DFT results

| Compound | Space group | Case | Method | Remark | Result |
|---|---|---|---|---|---|
| Lu2BiO2 | I4/mmm | (101) surface, 7.2 Å film | DFT-r2SCAN | - | surface energy 1.06 J/m2 |
| copper(I) iodide (CuI) | - | neutral iodine vacancy in a sheet, supercell of 36 atoms | DFT-r2SCAN | - | ionization energy 5.12 eV |
| magnesium scandium tin nitride (MgSc2SnN4) | Pmm2 | neutral scandium vacancy (site 2 of 2), supercell of 32 atoms | DFT-r2SCAN | - | mean outward shift of the defect site's first shell of neighbours 0.136 Å; largest shift of a host atom 0.240 Å |
| calcium lead bromide (CaPb2Br6) | C2/m | - | sX-LDA | - | calculated band gap 3.77 eV |
| cesium silver chloride (Cs2AgCl7) | I4/mmm | (010) facet, 15.1 Å thick film | DFT-HSE06 | - | calculated smallest direct gap 1.809 eV |
| palladium rhodium selenide (PdRhSe3) | R-3 | (10-10) facet, 3.7 Å thick film | DFT-HSE06 | doubtful: it includes the strain energy of another functional's geometry | surface energy 0.34 J/m2 |
| scandium bismuth oxide (ScBiO3) | P21/c | (001) facet, 3.8 Å thick film | r2SCAN+rVV10 | - | electron affinity 1.92 eV |
| Ca-Mg-Y-Zn compound CaMgYZn | P4mm | (110) facet, 7.6 Å thick film | DFT (LDA) | doubtful: it includes the strain energy of another functional's geometry | surface energy 0.90 J/m2 |
| Pd-Rh-Ru compound PdRhRu12 | P2/m | - | MACE-MPA-0 (machine-learned potential) | - | formation energy 0.13 eV/atom |
| Mn-Fe-Co-Ni compound Mn2FeCo2Ni7 | P4mm | lithium dopant on a manganese site (next to 12 Ni), sublattice concentration 1/8 | DFT-r2SCAN | - | lattice constant a 3.501 Å; lattice constant c 10.84 Å; mean distance from the doped site to its 12 nearest neighbours 2.485 Å; change in volume per atom -0.480 % |
| In5AlP5Sb | P3m1 | neutral P-on-In antisite (site 1 of 5), 48-atom cell, from the pure elements | DFT-r2SCAN | - | formation energy 2.57 eV |
| Sc-Rh-Cu compound Sc3Rh4Cu | R-3m | (10-10) facet, 3.8 Å thick film | DFT-PBEsol | - | surface energy 2.05 J/m2 |